Simulation summary

Within PET-MAD-S 1.6 (machine-learned potential), tetragonal HfIrSi$_{5}$ (P4/mmm) is found to have a V/N of 15.7 Å³ per atom.

Within HSE06, tetragonal P$_{2}$Rb$_{2}$SSc$_{2}$ (I4/mmm) is found to have a computed bandgap energy of 0.00 eV.